DFT results

MACE-MPA-0 (machine-learned potential) gives Sr2CdHg (Fm-3m) an energy of mixing ΔE_mix (reference states: SrCd and SrHg, both in space group Pm-3m) of 1.836 meV/atom.